{"formula": "zinc-blende GaSb", "case": "Co substitutional on Ga, most stable configuration of each charge state", "xc": "r2SCAN meta-GGA", "remark": "not checked against measurements", "diagonal component of the isotropic elastic dipole tensor, P_11 = P_22 = P_33 (charge state -1, E_F at VBM, positive for lattice expansion) [eV]": -2.6}